## In4Al2PAs5 (space group P3m1)
GAM results
lowest optical phonon at the zone centre (negative if imaginary): 30.70 cm⁻¹

## MoSn4C5 (space group P3m1)
PET-OMat-S (machine-learned potential) results
lowest optical phonon at the zone centre (negative if imaginary): 49.41 cm⁻¹

## orthorhombic TaTiRu10 (space group #47)
SevenNet-0 (machine-learned potential) results
lowest optical phonon at the zone centre (negative if imaginary): -66.28 cm⁻¹

## monoclinic ScCuV2O7 (space group #5)
PET-OMat-S+D3(BJ) (machine-learned potential) results
lowest optical phonon at the zone centre (negative if imaginary): 62.90 cm⁻¹

## trigonal RuCu5Al4 (space group #156)
SevenNet-l3i5 (machine-learned potential) results
lowest optical phonon at the zone centre (negative if imaginary): 34.60 cm⁻¹

## tetragonal W2CoPd4Cu (space group #123)
SevenNet-0 (machine-learned potential) results
lowest optical phonon at the zone centre (negative if imaginary): 37.60 cm⁻¹

## rhombohedral ScInGaTiO6 (space group #146)
PET-OMat-S (machine-learned potential) results
lowest optical phonon at the zone centre (negative if imaginary): 129.5 cm⁻¹

## TiCu3 (space group Pm-3m)
HSE06 results
remark: doubtful
lowest optical phonon at the zone centre (negative if imaginary): 111.8 cm⁻¹